Calculated properties

Si, substitutional Y (YSi), overall spin moment 0 μB when the defect charge is +1, 1 μB when it is 0 / hybrid DFT (HSE06) (remark: such values missed their lab check) / ΔE_rel at q = +1, initial geometry q = 0: 0.29 eV / SHR in charge state +1, from the geometry of charge state 0: 29 / energy of the effective phonon mode at charge +1, 1D configuration coordinate for the +1/0 transition: 10 meV / ΔE_rel at q = 0, initial geometry q = +1: 0.15 eV / SHR in charge state 0, from the geometry of charge state +1: 16 / energy of the effective phonon mode at charge 0, 1D configuration coordinate for the +1/0 transition: 10 meV
an adlayer of atomic F on Rh(211), 1.07 nm² cell / RPBE//rev-vdW-DF2 (remark: the surface itself rearranges) / E_f per adsorbate at 15.0 nm⁻² (average, referenced to F2(g)): -2.01 eV
Mo(PhEt)2 adsorbed on Mo(110) precovered with 9.1 NH per nm², 1.75 nm² cell, PhEt: ethylbenzene / rev-vdW-DF2 (remark: the program warned about an electronic state) / net QTAIM charge on the adsorbate: 0.02 e / work function shift upon adsorption: -0.21 eV / maximum harmonic vibrational wavenumber of the adsorbate: 3078 cm⁻¹
amorphous InGaZnO4, O atom (neighbours Ga at 1.85 Å (which has 4 O), In at 2.15 Å (6 O), In at 2.37 Å (4 O), In at 2.44 Å (4 O); 3.06 Å from the defect) at an O vacancy (charge 0; the missing O was bonded to 2 In and 1 Zn; nearest metals In at 1.7 Å, In at 2.0 Å, Zn at 2.6 Å, Ga at 3.4 Å and Ga at 3.7 Å) / r2SCAN with a full core hole (remark: such values missed their lab check; a learned potential made the glass) / oxygen K-edge absorption threshold shift ΔE relative to the same atom in the absence of the defect: -0.69 eV / O K-edge XAS centroid shift vs. the same atom in the defect-free structure: 0.03 eV
bare Ru(0001) slab, dicarbonyl(cyclopentadienyl)cobalt adsorbed on a full inhibitor layer of butanethiol (bound by BuSH → C4H9S* + ½ H2; 5.7 per nm²), less one molecule per cell,, 1.57 nm² of surface per supercell / transition-state theory on optB88-vdW//r2SCAN+rVV10 (remark: not checked against measurements; it binds more strongly between the inhibitors; rates may be too high at low temperature; with estimated vibrations) / Arrhenius desorption activation energy of the intact molecule at 250 °C: 0.63 eV / log10 of the first-order rate constant for molecular desorption in s⁻¹ at 150 °C: 9.6 / log10 of the first-order rate constant for molecular desorption in s⁻¹ at 250 °C: 11.1 / log10 of the first-order rate constant for molecular desorption in s⁻¹ at 350 °C: 12.0
amorphous WO3 with 4.1 OH per nm² (a model of tungsten's native oxide), reaction [C5H13O2Si]* + Ru(tmm)(CO)3 → [C5H13O2Si]Ru(tmm)(CO)2* + CO (Ru(tmm)(CO)3 = tricarbonyl(trimethylenemethane)ruthenium) at a full inhibitor layer of trimethoxy(propyl)silane (bound by Si(nPr)(OMe)3 + H* → SiC5H13O2* + CH4O; 2.0 per nm²), less one molecule per cell,, 1.46 nm² cell, gas at 10 Pa / transition-state theory on optB88-vdW//r2SCAN+rVV10 (remark: not checked against measurements; an unconfirmed saddle; one patch of a glass that a learned potential made; with estimated vibrations) / log10 of the net turnover frequency in s⁻¹ at 150 °C, neglecting competing reactions: -12.6 / log10 of the net turnover frequency in s⁻¹ at 250 °C, neglecting competing reactions: -10.4 / log10 of the net turnover frequency in s⁻¹ at 350 °C, neglecting competing reactions: -8.9
neutral loss of AuBr2 from rearranged gaseous AuBr3⁺ yielding Br⁺ / ωB97M-V//ωB97X-D3(BJ) (remark: not checked against measurements; includes a large, rough spin-orbit shift) / E_diss at 0 K: 3.60 eV
O_ad on the Se-terminated surface of free-standing monolayer MoSSe (Janus 2H) / r2SCAN+rVV10 (remark: the carrier is lower when delocalised; such values missed their lab check) / acceptor level (0/-) above Ev: 2.19 eV / acceptor level (0/-) below Ec: -0.52 eV / (0/-1) charge transition level relative to the vacuum level: -3.69 eV
hydroxylated monoclinic HfO2(-111) surface (2.3 terminal OH/nm², 2.3 bridging OH/nm²), F atom (in C2F3O2; bonded to C; one of 3 alike) of the adsorbed product of the step OH* + CF3COOH → O2CCF3* + H2O, areal coverage of 0.76 per square nanometer / PBEsol ΔSCF on r2SCAN+rVV10 geometries (remark: not checked against measurements; the product may have lower forms) / ΔBE(F 1s) vs. F bonded to C in CF3COOH(g): -1.16 eV
amorphous In-Ga-Zn oxide (In:Ga:Zn = 10:1:1), O atom (bonded to 3 In and 1 Zn; 3.74 Å from the defect) at an O vacancy (charge +2; the missing O was bonded to 3 In and 1 Zn; nearest metals In at 2.5 Å, In at 2.5 Å, In at 2.6 Å, Zn at 2.7 Å and In at 3.3 Å) / HSE06 on r2SCAN geometries (remark: such values missed their lab check; a learned potential made the glass) / C_Q (e²qQ/h) of ¹⁷O: -1.25 MHz
clean AlN(10-10) slab, surface Al atom (bonded to 3 N, and to O of the adsorbate; level with the adsorbate-free surface's top heavy atom) beside intact adsorbed HCOOH, areal coverage of 1.08 per square nanometer / PBEsol ΔSCF on r2SCAN+rVV10 geometries (remark: its lab check passed, but had no case like this; its calibration, in a metal, may not carry over; at best metastable, as a reacted form is lower) / Al 2p3/2 XPS peak position on a binding-energy scale zeroed at the adsorbate-free surface's vacuum level and calibrated with one measured line: 77.99 eV
dimerized (100) face of Si0.5Ge0.5 (2×1 reconstruction, every dimer atom singly Cl-terminated), reaction Si2H6 → SiH2(SiH3)* + H* (opening one of the surface's Si-Ge bonds), 1.22 nm² supercell, gas pressure 10 Pa / transition-state theory on ωB97M-V//r2SCAN+rVV10 (remark: r2SCAN+rVV10 missed its lab check on sticking probabilities; a lower path may exist; a lower, reacted state exists; one random arrangement of the alloy; the product can fall back, so it assumes a further step that takes 1 s; with estimated vibrations) / log10 of the net turnover frequency in s⁻¹ at 150 °C, neglecting competing reactions: -19.9 / log10 of the net turnover frequency in s⁻¹ at 250 °C, neglecting competing reactions: -16.0 / log10 of the net turnover frequency in s⁻¹ at 350 °C, neglecting competing reactions: -13.8 / log10 of the net turnover frequency in s⁻¹ at 450 °C, neglecting competing reactions: -13.5